orthorhombic CrVZr in Imma
functional: DFT (r2SCAN)
ε_2 at 3 eV excluding the intraband (Drude) term: 19
ε_2 at 5 eV excluding the intraband (Drude) term: 9.6

tetragonal ZnAg5 in P4/mmm
functional: DFT (r2SCAN)
ε_2 at 0.5 eV excluding the intraband (Drude) term: 43
ε_2 at 0.75 eV excluding the intraband (Drude) term: 34
ε_2 at 1 eV excluding the intraband (Drude) term: 9.4
ε_2 at 1.25 eV excluding the intraband (Drude) term: 6.4
ε_2 at 1.5 eV excluding the intraband (Drude) term: 6.2
ε_2 at 2 eV excluding the intraband (Drude) term: 1.9

monoclinic Zn3Ag4Mg2 in C2/m
functional: DFT (r2SCAN)
ε_2 at 3 eV excluding the intraband (Drude) term: 11
ε_2 at 5 eV excluding the intraband (Drude) term: 2.6

Y6GeAs2Te3 in C2/m
functional: r2SCAN+rVV10
ε_2 at 3 eV excluding the intraband (Drude) term: 8.5
ε_2 at 5 eV excluding the intraband (Drude) term: 10

SrCu2Si in R-3m
functional: DFT (r2SCAN)
ε_2 at 3 eV excluding the intraband (Drude) term: 7.7
ε_2 at 5 eV excluding the intraband (Drude) term: 5.0

tetragonal PdIr3Ca2Si4 in P-4m2
functional: DFT (r2SCAN)
ε_2 at 0.5 eV excluding the intraband (Drude) term: 68
ε_2 at 0.75 eV excluding the intraband (Drude) term: 60
ε_2 at 1 eV excluding the intraband (Drude) term: 49
ε_2 at 1.25 eV excluding the intraband (Drude) term: 41
ε_2 at 1.5 eV excluding the intraband (Drude) term: 27
ε_2 at 2 eV excluding the intraband (Drude) term: 13

tetragonal Cd5Au3 in I4/mcm
functional: DFT (r2SCAN)
ε_2 at 3 eV excluding the intraband (Drude) term: 6.3
ε_2 at 5 eV excluding the intraband (Drude) term: 2.4

Ni9Sn2Te in P4/mmm
functional: DFT (r2SCAN)
ε_2 at 0.5 eV excluding the intraband (Drude) term: 39
ε_2 at 0.75 eV excluding the intraband (Drude) term: 47
ε_2 at 1 eV excluding the intraband (Drude) term: 61
ε_2 at 1.25 eV excluding the intraband (Drude) term: 56
ε_2 at 1.5 eV excluding the intraband (Drude) term: 41
ε_2 at 2 eV excluding the intraband (Drude) term: 18

tetragonal SnGa5Ti4 in P4/m
functional: DFT (r2SCAN)
ε_2 at 3 eV excluding the intraband (Drude) term: 15
ε_2 at 5 eV excluding the intraband (Drude) term: 19

cubic Mn23Ho6 in Fm-3m
functional: DFT (r2SCAN)
ε_2 at 0.5 eV excluding the intraband (Drude) term: 36
ε_2 at 0.75 eV excluding the intraband (Drude) term: 40
ε_2 at 1 eV excluding the intraband (Drude) term: 35
ε_2 at 1.25 eV excluding the intraband (Drude) term: 32
ε_2 at 1.5 eV excluding the intraband (Drude) term: 32
ε_2 at 2 eV excluding the intraband (Drude) term: 21

CrNiRhPt in Pmmm
functional: DFT (r2SCAN)
ε_2 at 0.5 eV excluding the intraband (Drude) term: 61
ε_2 at 0.75 eV excluding the intraband (Drude) term: 39
ε_2 at 1 eV excluding the intraband (Drude) term: 35
ε_2 at 1.25 eV excluding the intraband (Drude) term: 34
ε_2 at 1.5 eV excluding the intraband (Drude) term: 34
ε_2 at 2 eV excluding the intraband (Drude) term: 40

orthorhombic CuPdMg3 in Cmcm
functional: DFT (r2SCAN)
ε_2 at 3 eV excluding the intraband (Drude) term: 6.7
ε_2 at 5 eV excluding the intraband (Drude) term: 2.8

trigonal Sc3YC2Te2 in P3m1
functional: DFT (r2SCAN)
ε_2 at 3 eV excluding the intraband (Drude) term: 7.8
ε_2 at 5 eV excluding the intraband (Drude) term: 9.3

inverse perovskite InSc3N
functional: DFT (r2SCAN)
ε_2 at 0.5 eV excluding the intraband (Drude) term: 0.00
ε_2 at 0.75 eV excluding the intraband (Drude) term: 0.00
ε_2 at 1 eV excluding the intraband (Drude) term: 0.28
ε_2 at 1.25 eV excluding the intraband (Drude) term: 9.5
ε_2 at 1.5 eV excluding the intraband (Drude) term: 18
ε_2 at 2 eV excluding the intraband (Drude) term: 18

orthorhombic Au3Pt2Sr8 in Cmmm
functional: DFT (r2SCAN)
ε_2 at 3 eV excluding the intraband (Drude) term: 3.9
ε_2 at 5 eV excluding the intraband (Drude) term: 5.3

tetragonal GaInCo2 in P4/mmm
functional: DFT (r2SCAN)
ε_2 at 3 eV excluding the intraband (Drude) term: 10
ε_2 at 5 eV excluding the intraband (Drude) term: 11

rhombohedral Sc8N5 in R-3m
functional: DFT (r2SCAN)
ε_2 at 0.5 eV excluding the intraband (Drude) term: 15
ε_2 at 0.75 eV excluding the intraband (Drude) term: 20
ε_2 at 1 eV excluding the intraband (Drude) term: 21
ε_2 at 1.25 eV excluding the intraband (Drude) term: 19
ε_2 at 1.5 eV excluding the intraband (Drude) term: 15
ε_2 at 2 eV excluding the intraband (Drude) term: 6.2

orthorhombic RhY in Cmcm
functional: DFT (r2SCAN)
ε_2 at 3 eV excluding the intraband (Drude) term: 14
ε_2 at 5 eV excluding the intraband (Drude) term: 5.6

Ba5Pt5Zn2 in C2/m
functional: DFT (r2SCAN)
ε_2 at 3 eV excluding the intraband (Drude) term: 12
ε_2 at 5 eV excluding the intraband (Drude) term: 5.0

tetragonal In2RhNiMg2Li2 in P-4m2
functional: DFT (r2SCAN)
ε_2 at 3 eV excluding the intraband (Drude) term: 7.2
ε_2 at 5 eV excluding the intraband (Drude) term: 5.5

monoclinic CuPd5Ge in C2/c
functional: DFT (r2SCAN)
ε_2 at 0.5 eV excluding the intraband (Drude) term: 90
ε_2 at 0.75 eV excluding the intraband (Drude) term: 48
ε_2 at 1 eV excluding the intraband (Drude) term: 39
ε_2 at 1.25 eV excluding the intraband (Drude) term: 35
ε_2 at 1.5 eV excluding the intraband (Drude) term: 30
ε_2 at 2 eV excluding the intraband (Drude) term: 20

tetragonal RhLaH2 in P4/mmm
functional: DFT (r2SCAN)
ε_2 at 0.5 eV excluding the intraband (Drude) term: 22
ε_2 at 0.75 eV excluding the intraband (Drude) term: 9.5
ε_2 at 1 eV excluding the intraband (Drude) term: 5.5
ε_2 at 1.25 eV excluding the intraband (Drude) term: 6.9
ε_2 at 1.5 eV excluding the intraband (Drude) term: 8.6
ε_2 at 2 eV excluding the intraband (Drude) term: 10

tetragonal ZnRh2Fe in P4/mmm
functional: DFT (r2SCAN)
ε_2 at 3 eV excluding the intraband (Drude) term: 18
ε_2 at 5 eV excluding the intraband (Drude) term: 5.5

tetragonal GaMoMn2 in P4/mmm
functional: DFT (r2SCAN)
ε_2 at 3 eV excluding the intraband (Drude) term: 21
ε_2 at 5 eV excluding the intraband (Drude) term: 12

orthorhombic Al3Zn4Ca2 in Cmce
functional: DFT (r2SCAN)
ε_2 at 0.5 eV excluding the intraband (Drude) term: 125
ε_2 at 0.75 eV excluding the intraband (Drude) term: 79
ε_2 at 1 eV excluding the intraband (Drude) term: 56
ε_2 at 1.25 eV excluding the intraband (Drude) term: 44
ε_2 at 1.5 eV excluding the intraband (Drude) term: 30
ε_2 at 2 eV excluding the intraband (Drude) term: 20

Sr4Pt2Au in R-3m
functional: DFT (r2SCAN)
ε_2 at 0.5 eV excluding the intraband (Drude) term: 44
ε_2 at 0.75 eV excluding the intraband (Drude) term: 51
ε_2 at 1 eV excluding the intraband (Drude) term: 30
ε_2 at 1.25 eV excluding the intraband (Drude) term: 17
ε_2 at 1.5 eV excluding the intraband (Drude) term: 13
ε_2 at 2 eV excluding the intraband (Drude) term: 6.0

tetragonal SnGa3Ir4Ca2 in P-4m2
functional: DFT (r2SCAN)
ε_2 at 0.5 eV excluding the intraband (Drude) term: 54
ε_2 at 0.75 eV excluding the intraband (Drude) term: 37
ε_2 at 1 eV excluding the intraband (Drude) term: 31
ε_2 at 1.25 eV excluding the intraband (Drude) term: 24
ε_2 at 1.5 eV excluding the intraband (Drude) term: 28
ε_2 at 2 eV excluding the intraband (Drude) term: 24

SrRhIr2Ga4 in R-3m
functional: DFT (r2SCAN)
ε_2 at 3 eV excluding the intraband (Drude) term: 12
ε_2 at 5 eV excluding the intraband (Drude) term: 5.1

rhombohedral AuPt8Ca3 in R3m
functional: DFT (r2SCAN)
ε_2 at 3 eV excluding the intraband (Drude) term: 13
ε_2 at 5 eV excluding the intraband (Drude) term: 6.2

tetragonal AlInAu2Li4 in P-4m2
functional: DFT (r2SCAN)
ε_2 at 3 eV excluding the intraband (Drude) term: 1.7
ε_2 at 5 eV excluding the intraband (Drude) term: 6.7

Ru4AlGe3 in P4/mmm
functional: DFT (r2SCAN)
ε_2 at 3 eV excluding the intraband (Drude) term: 16
ε_2 at 5 eV excluding the intraband (Drude) term: 7.3

orthorhombic Sn2IrLa in Cmcm
functional: DFT (r2SCAN)
ε_2 at 3 eV excluding the intraband (Drude) term: 11
ε_2 at 5 eV excluding the intraband (Drude) term: 8.9